Simulation summary

crystal	space group	theory	result
CdHg<sub>2</sub>TeSe<sub>2</sub>	Cmc2<sub>1</sub>	r²SCAN+rVV10	field gradient Vzz (Cd) -2.92 ×10²¹ V/m²; field gradient's asymmetry (Cd) 0.62; field gradient Vzz (Te) -9.69 ×10²¹ V/m²; field gradient's asymmetry (Te) 0.71; field gradient Vzz (Se) -5.44 ×10²¹ V/m²; field gradient's asymmetry (Se) 0.56
Ce(AsO4)Cl	C2/m	r²SCAN	field gradient Vzz (Cl) -4.96 ×10²¹ V/m²; field gradient's asymmetry (Cl) 0.88; quadrupole coupling size (Cl) 9.81 MHz; highest NQR line (Cl) 5.50 MHz
Bi<sub>2</sub>FeHf<sub>4</sub>	I4/mcm	r²SCAN	field gradient Vzz (Hf) 13.4 ×10²¹ V/m²; field gradient's asymmetry (Hf) 0.64; quadrupole coupling size (Hf) 1089 MHz; highest NQR line (Hf) 223 MHz; field gradient Vzz (Fe) 2.24 ×10²¹ V/m²; field gradient's asymmetry (Fe) 0.00
SrLa2ThN4	Fmm2	r²SCAN	field gradient Vzz (Sr) 8.94 ×10²¹ V/m²; field gradient's asymmetry (Sr) 0.20; quadrupole coupling size (Sr) 65.9 MHz; highest NQR line (Sr) 10.9 MHz; field gradient Vzz (La) -2.59 ×10²¹ V/m²; field gradient's asymmetry (La) 0.79
SnP<sub>2</sub>O<sub>6</sub>	P2<sub>1</sub>/c	r²SCAN+rVV10	field gradient Vzz (Sn) -19.4 ×10²¹ V/m²; field gradient's asymmetry (Sn) 0.08
Cs2AgVSe4	Fddd	r²SCAN+rVV10	field gradient Vzz (V) 1.61 ×10²¹ V/m²; field gradient's asymmetry (V) 0.45; quadrupole coupling size (V) 2.02 MHz; highest NQR line (V) 0.424 MHz; field gradient Vzz (Se) -8.73 ×10²¹ V/m²; field gradient's asymmetry (Se) 0.83
Co<sub>2</sub>Fe	I4/mmm	r²SCAN	field gradient Vzz (Fe) 0.42 ×10²¹ V/m²; field gradient's asymmetry (Fe) 0.00; field gradient Vzz (Co) 0.82 ×10²¹ V/m²; field gradient's asymmetry (Co) 0.00; quadrupole coupling size (Co) 8.37 MHz; highest NQR line (Co) 1.79 MHz
Nb<sub>2</sub>Hf<sub>3</sub>B<sub>6</sub>	Cmmm	r²SCAN	field gradient Vzz (Nb) -4.78 ×10²¹ V/m²; field gradient's asymmetry (Nb) 0.78; quadrupole coupling size (Nb) 36.9 MHz; highest NQR line (Nb) 5.84 MHz
NiTi<sub>4</sub>Sb<sub>2</sub>	I4/mcm	r²SCAN	field gradient Vzz (Ti) 2.15 ×10²¹ V/m²; field gradient's asymmetry (Ti) 0.30; quadrupole coupling size (Ti) 12.8 MHz; highest NQR line (Ti) 2.73 MHz; field gradient Vzz (Ni) 1.53 ×10²¹ V/m²; field gradient's asymmetry (Ni) 0.00
Al<sub>5</sub>Zn<sub>3</sub>Ba<sub>2</sub>	Ibam	r²SCAN	field gradient Vzz (Ba) 3.58 ×10²¹ V/m²; field gradient's asymmetry (Ba) 0.03; quadrupole coupling size (Ba) 20.4 MHz; highest NQR line (Ba) 10.2 MHz
PtZnNa<sub>2</sub>O<sub>4</sub>	P2/m	r²SCAN	field gradient Vzz (Zn) 6.14 ×10²¹ V/m²; field gradient's asymmetry (Zn) 0.15; quadrupole coupling size (Zn) 18.1 MHz; highest NQR line (Zn) 5.41 MHz
BiCaCsF<sub>6</sub>	Imma	r²SCAN	field gradient Vzz (Cs) -6.22 ×10²¹ V/m²; field gradient's asymmetry (Cs) 0.74; quadrupole coupling size (Cs) 0.516 MHz; highest NQR line (Cs) 0.104 MHz; field gradient Vzz (Ca) -3.58 ×10²¹ V/m²; field gradient's asymmetry (Ca) 0.16
Ba3Pd2In9	Immm	r²SCAN	field gradient Vzz (Pd) 3.61 ×10²¹ V/m²; field gradient's asymmetry (Pd) 0.41; quadrupole coupling size (Pd) 57.6 MHz; highest NQR line (Pd) 16.8 MHz
Ba2ScWO6	R-3m	r²SCAN+U	field gradient Vzz (Ba) -2.78 ×10²¹ V/m²; field gradient's asymmetry (Ba) 0.01; quadrupole coupling size (Ba) 15.9 MHz; highest NQR line (Ba) 7.93 MHz; field gradient Vzz (Sc) -0.22 ×10²¹ V/m²; field gradient's asymmetry (Sc) 0.08
IrFe<sub>3</sub>	P6<sub>3</sub>/mmc	r²SCAN	field gradient Vzz (Fe) -1.78 ×10²¹ V/m²; field gradient's asymmetry (Fe) 0.89
Ni6PtCu2	C2/m	r²SCAN	field gradient Vzz (Cu) 1.44 ×10²¹ V/m²; field gradient's asymmetry (Cu) 0.23; quadrupole coupling size (Cu) 7.64 MHz; highest NQR line (Cu) 3.85 MHz